Calculations on a Ga atom (bonded to 4 O; 3.60 Å from the defect) at an O vacancy holding one H (charge +1; as H on metal; the missing O was bonded to 2 In and 1 Zn; nearest metals In at 2.0 Å, In at 2.2 Å, Zn at 2.6 Å, Ga at 3.4 Å and Ga at 3.6 Å) in amorphous InGaZnO4 with HSE06 on r2SCAN geometries (remark: such values missed their lab check; a learned potential made the glass; includes a lasting rearrangement of the glass; the sign means little, as η is near 1) yield a ⁷¹Ga QCC (C_Q) of -15.7 MHz. Calculations on the reaction In* + F* + HBr(g) → InBr* + HF(g) at a top In atom (originally bonded to 3 O and 3 F) on fluorinated (111) facet of bixbyite In2O3 carrying 3.4 F per square nanometre (lateral cell area of 1.78 nm²) with rev-vdW-DF2//r2SCAN+rVV10 (remark: not checked against measurements) yield a reaction energy for uptake of the ligand of -0.54 eV. With PBE0-D3(BJ)//ωB97X-D3(BJ), we obtain for cleavage of the SOF–F bond in gas-phase SOF2 (remark: not checked against measurements) a bond dissociation energy at 0 K of 3.87 eV. With HSE06 (partly with r2SCAN force constants) + T-matrix and Boltzmann transport, we obtain for a vacancy on Al's site in wurtzite AlN (space group P63mc) (charge -3, no free-carrier scattering, 1e20 defects/cm³, averaged over directions) (remark: the same calculation in r2SCAN missed its lab check on dopants that give free carriers; the defect's scattering is probably a little low; a lower structure may have been missed; this charge state may not be the stable one) a lattice thermal conductivity reduction at 300 K of 60 % and an additional thermal resistivity at 300 K of 4.4 m K/kW. With transition-state theory on optB88-vdW//r2SCAN+rVV10, we obtain for the reaction O-H* + Hf(NMe2)4 → O-Hf(NMe2)3* + HNMe2 (Hf(NMe2)4 = tetrakis(dimethylamido)hafnium) at a full inhibitor layer of 3-hexyne (bound by hexyne + H* → C6H11*; 2.7 per nm²), less one molecule per cell, on amorphous TiO2 with 4.1 OH per nm² (1.46 nm² cell, gas at 10 Pa) (remark: not checked against measurements; one patch of a glass that a learned potential made; the separated products may be too high; with estimated vibrations) an Arrhenius activation energy for product desorption into the gas phase at 250 °C of 0.66 eV and a log10 of the desorption rate constant of the gaseous product in s⁻¹ at 250 °C of 11.6. With rev-vdW-DF2, we obtain for Al(CH3)2 on the (110) surface of molybdenum (remark: this method missed its lab check; some starts fell apart, so it may be short-lived) an E_form (ref. Al(s), CH4(g), H2(g)) of -0.16 eV. Calculations on a C atom (bonded to 3 H and Si; one of 3 alike) of intact adsorbed trimethyl(pyrrolidino)silane on hydroxylated monoclinic HfO2(-111), with 2.3 terminal OH and 2.3 bridging OH per nm² (coverage 0.76 per nm²) with PBEsol ΔSCF on r2SCAN+rVV10 geometries (remark: its lab check passed, but had no case like this) yield a C 1s BE (vs. E_vac of the adsorbate-free surface, one-point calibration to experiment) of 289.24 eV. With PBE0-D3(BJ), we obtain for gaseous GaMe2(iPr) a shortest Ga-C distance, centre to ligand of 1.965 Å, a longest Ga-C bond length, centre to ligand of 1.983 Å, an IAO charge on the central Ga of 0.91 e and a q(Ga) of the central atom from Bader analysis of 1.30 e.